First-principles data

With DFT (PBEsol), we obtain for Zn2SnGeO6 (space group C2/m, No. 12) (under uniaxial strain of +2% in the [001] direction) a computed Eg^dir of 1.426 eV.
Calculations on indium aluminum arsenide (In2AlAs3) (space group Pm, No. 6) (under uniaxial strain of +2.4% in the [100] direction) with r2SCAN meta-GGA yield a computed Eg^dir of 0.605 eV.
With DFT-LDA, we obtain for B3AlN4 (space group P3m1, No. 156) a computed Eg^dir of 5.143 eV.
With AM05, we obtain for a sheet of GaSbS3 a computed Eg^dir of 1.760 eV.
Calculations on As2O2BrI (space group P4mm, No. 99) with B3LYP yield a computed Eg^dir of 2.369 eV.
With HSE06 hybrid DFT, we obtain for half-Heusler YNiBi (space group F-43m) a computed Eg^dir of 1.455 eV.
With DFT-LDA, we obtain for a two-dimensional crystal of Pb2SSe a computed Eg^dir of 1.206 eV.
Calculations on hafnium tin oxide (HfSn3O8) (space group P-42m, No. 111) (under 2 GPa) with HSE06@PBE yield a computed Eg^dir of 3.457 eV.